According to rev-vdW-DF2, the reaction Ni(CH2CHCH2)(Cp)* → Ni(cyclo[CCHCHCHCH])(CH2CHCH2)* + H* on Ni/Si-terminated NiSi(111) precovered with 2.6 H per nm² (lateral cell area: 1.16 nm²) (remark: the layer rearranges into a higher form than its reference, and a lower one may exist) has a C-H separation at the saddle point for the dissociating bond of 1.42 Å, a magnitude of the imaginary frequency at the transition state in the rigid-slab approximation of 858 cm-1, a net Bader charge of the adsorbate at the transition state of -0.50 e and a zero-point energy correction to the forward activation energy of -0.19 eV.
According to rev-vdW-DF2, CHCCCHCCHO* + O* -> CHCCCHCCO* + OH* on Ir (100) (remark: close to its periodic image, so may depend on the cell's size) has a C-H separation at the saddle point for the dissociating bond of 1.38 Å, a H-O separation at the saddle point for the nascent bond of 1.15 Å, a magnitude of the imaginary frequency at the transition state in the rigid-slab approximation of 1023 cm-1, a net Bader charge of the adsorbate at the transition state of -1.17 e and a zero-point energy correction to the forward activation energy of -0.16 eV.
At the rev-vdW-DF2 level, CHCHCHCHCCH* + O* -> CHCCHCHCCH* + OH* on W (110) shows a C-H separation at the saddle point for the dissociating bond of 1.61 Å, a H-O separation at the saddle point for the nascent bond of 1.28 Å, a magnitude of the imaginary frequency at the transition state in the rigid-slab approximation of 1533 cm-1, a net Bader charge of the adsorbate at the transition state of -3.24 e and a zero-point energy correction to the forward activation energy of -0.14 eV.
At the rev-vdW-DF2 level, the reaction Ru(tmm)(CO)3* → Ru(CH2C(CH)CH2)(CO)3* + H* on Ru(10-15) precovered with 8.9 O per nm² (1.69 nm² cell, tmm: trimethylenemethane) (remark: the layer has a lower arrangement that the search missed; the layer rearranges into a higher form than its reference, and a lower one may exist; the search may have missed a lower arrangement of the layer; the barrier may be too low, as DFT didn't follow the whole path) shows a C-H separation at the saddle point for the dissociating bond of 1.23 Å, a magnitude of the imaginary frequency at the transition state in the rigid-slab approximation of 498 cm-1, a net Bader charge of the adsorbate at the transition state of -0.61 e and a zero-point energy correction to the forward activation energy of -0.15 eV.
According to rev-vdW-DF2, the reaction Ni(tmeda)* → Ni(CH3N(CH3)CH2CHN(CH3)CH3)* + H* on Al-terminated NiAl(100) (tmeda: tetramethylethylenediamine) (remark: the barrier may be too low, as DFT didn't follow the whole path) has a C-H separation at the saddle point for the dissociating bond of 1.50 Å, a magnitude of the imaginary frequency at the transition state in the rigid-slab approximation of 981 cm-1, a net Bader charge of the adsorbate at the transition state of -1.63 e and a zero-point energy correction to the forward activation energy of -0.18 eV.
According to rev-vdW-DF2, the reaction CH2CHCO* → CHCHCO* + H* on Ni(111) has a C-H separation at the saddle point for the dissociating bond of 1.67 Å, a magnitude of the imaginary frequency at the transition state in the rigid-slab approximation of 834 cm-1, a net Bader charge of the adsorbate at the transition state of -0.78 e and a zero-point energy correction to the forward activation energy of -0.13 eV.
At the rev-vdW-DF2 level, the reaction Ti(N(CH3)2)3(Cp)* → Ti(CH3NCH2)(N(CH3)2)2(Cp)* + H* on Si-terminated C54-TiSi2(111) precovered with 2.8 (Cp) per nm² (lateral cell area: 1.82 nm²) shows a C-H separation at the saddle point for the dissociating bond of 1.71 Å, a magnitude of the imaginary frequency at the transition state in the rigid-slab approximation of 643 cm-1, a net Bader charge of the adsorbate at the transition state of 0.18 e and a zero-point energy correction to the forward activation energy of -0.13 eV.
According to rev-vdW-DF2, C<sub>2</sub>H<sub>2</sub>* dissociation to CHC* and H* on the Al/Rh-terminated RhAl(110) surface at a preadsorbed Al coverage of 15.8 nm⁻² (lateral cell area: 1.01 nm²) (remark: the surface itself rearranges) has a C-H separation at the saddle point for the dissociating bond of 1.80 Å, a magnitude of the imaginary frequency at the transition state in the rigid-slab approximation of 831 cm-1 and a zero-point energy correction to the forward activation energy of -0.16 eV.
According to rev-vdW-DF2, the reaction CH3* → CH2* + H* on Al/Ru-terminated RuAl(110) has a C-H separation at the saddle point for the dissociating bond of 1.59 Å, a magnitude of the imaginary frequency at the transition state in the rigid-slab approximation of 817 cm-1, a net Bader charge of the adsorbate at the transition state of -0.56 e and a zero-point energy correction to the forward activation energy of -0.10 eV.
According to rev-vdW-DF2, the reaction MeCpH* → (MeCp)* + H* on Si-terminated ZrSi2(021) (axes c < a < b) (MeCpH: 1-methylcyclopentadiene) has a C-H separation at the saddle point for the dissociating bond of 1.46 Å, a magnitude of the imaginary frequency at the transition state in the rigid-slab approximation of 997 cm-1, a net Bader charge of the adsorbate at the transition state of -0.77 e and a zero-point energy correction to the forward activation energy of -0.18 eV.
According to rev-vdW-DF2, the loss of one H atom from adsorbed CHCHCHCCHCH to the Rh(100) surface, leaving CHCHCCHCCH* and H* has a C-H separation at the saddle point for the dissociating bond of 1.38 Å, a magnitude of the imaginary frequency at the transition state in the rigid-slab approximation of 450 cm-1, a net Bader charge of the adsorbate at the transition state of -0.74 e and a zero-point energy correction to the forward activation energy of -0.18 eV.
At the rev-vdW-DF2 level, the reaction Mo(N(CH3)2)4* → Mo(CH3NCH2)(N(CH3)2)3* + H* on Mo(110) precovered with 5.7 CH3 per nm² (1.75 nm² cell) shows a C-H separation at the saddle point for the dissociating bond of 1.51 Å, a magnitude of the imaginary frequency at the transition state in the rigid-slab approximation of 982 cm-1, a net Bader charge of the adsorbate at the transition state of -0.95 e and a zero-point energy correction to the forward activation energy of -0.12 eV.
According to rev-vdW-DF2, the reaction CH2C(O)CCHCHC* + O* → CHC(O)CCHCHC* + OH* on Pt(111) has a C-H separation at the saddle point for the dissociating bond of 1.35 Å, a H-O separation at the saddle point for the nascent bond of 1.25 Å, a magnitude of the imaginary frequency at the transition state in the rigid-slab approximation of 1323 cm-1, a net Bader charge of the adsorbate at the transition state of -0.82 e and a zero-point energy correction to the forward activation energy of -0.15 eV.
According to rev-vdW-DF2, the CH<sub>3</sub>C(CH<sub>2</sub>)OH* → CH<sub>3</sub>C(CH)OH* + H* step on a η2-CuAl(001) slab with Al/Cu termination, Miller indices referred to axes b < c < a has a C-H separation at the saddle point for the dissociating bond of 1.42 Å, a magnitude of the imaginary frequency at the transition state in the rigid-slab approximation of 913 cm-1, a net Bader charge of the adsorbate at the transition state of -1.12 e and a zero-point energy correction to the forward activation energy of -0.17 eV.
At the rev-vdW-DF2 level, the reaction Co(acac)3* → Co(CH3C(O)CHC(CH2)O)(acac)2* + H* on Co/Si-terminated CoSi(100) precovered with 2.6 CH3 per nm² (1.56 nm² cell, acac: acetylacetonate) shows a C-H separation at the saddle point for the dissociating bond of 1.66 Å, a magnitude of the imaginary frequency at the transition state in the rigid-slab approximation of 628 cm-1, a net Bader charge of the adsorbate at the transition state of -1.21 e and a zero-point energy correction to the forward activation energy of -0.11 eV.
According to rev-vdW-DF2, dissociation of adsorbed CH<sub>2</sub>CHCHCH into CHCHCHCH* and H* on Al-terminated Ni<sub>2</sub>Al<sub>3</sub>(10-11) has a C-H separation at the saddle point for the dissociating bond of 1.91 Å, a magnitude of the imaginary frequency at the transition state in the rigid-slab approximation of 596 cm-1, a net Bader charge of the adsorbate at the transition state of -2.30 e and a zero-point energy correction to the forward activation energy of -0.15 eV.